GaAl$_{2}$PAs$_{2}$ [I$\bar{4}$m2, No. 119]
functional: PBEsol on HSE06 bands + SOC
μ$_{n}$ (directional avg., T = 300 K): 363.8 cm²/(V s)
ab-plane electron mobility μ$_{e}$ at T = 300 K: 329.3 cm²/(V s)
c-axis electron mobility at 300 K: 432.8 cm²/(V s)
electron mobility (strain-plane average, 300 K): 329.3 cm²/(V s)
cross-plane electron mobility (normal to the strained plane, 300 K): 432.8 cm²/(V s)
isotropically averaged hole mobility (T = 300 K): 246.0 cm²/(V s)

platinum ditelluride (PtTe$_{2}$) [I4/mmm, No. 139]
functional: r²SCAN+SOC
density of states within about 0.2 eV of the Fermi energy: 0.652 states/eV per atom